Calculated properties

formula; case; method; remark; base-10 logarithm of the ratio of the uptake rate on Mo(110) to that on fluorinated HfO₂ at 250 °C
Mo(110) (clean) vs. a-HfO₂ (6.7 F per nm²); initial uptake of MoCl5 with no inhibitor, at 10 Pa precursor; transition-state theory on r²SCAN+rVV10 (no better than guessing on published processes); "this method missed its lab check on sticking probabilities; first steps on ideal surfaces, not a film's selectivity; one patch of a glass that a learned potential made; the slab has a lower form; this approach missed its lab check on selectivity; uptake on Mo(110) may be too high; uptake on fluorinated HfO2 may be too low"; 0.0